According to ωB97M-V//ωB97X-D3(BJ), the gas-phase dissociation CH2=NH → CH2 + NH (parent molecule: methanimine) (remark: not checked against measurements) has a bond dissociation energy at 0 K of 6.74 eV. According to r²SCAN-D4//ωB97X-D3(BJ), the gas-phase dissociation CH2NH2 → CH2=NH + H (parent molecule: aminomethyl radical) (remark: not checked against measurements) has a bond dissociation energy at 0 K of 1.80 eV. According to PBE0-D3(BJ)//ωB97X-D3(BJ), the gas-phase diatomic HfI dissociating to Hf + I (remark: not checked against measurements; includes a large, rough spin-orbit shift; an atom's spin-orbit lowering may be too small) has a bond dissociation energy at 0 K of 3.46 eV. At the PBE0-D3(BJ)//ωB97X-D3(BJ) level, the gas-phase dissociation Al(NMe3) → Al + NMe3 (remark: not checked against measurements) shows a bond dissociation energy at 0 K of 0.71 eV.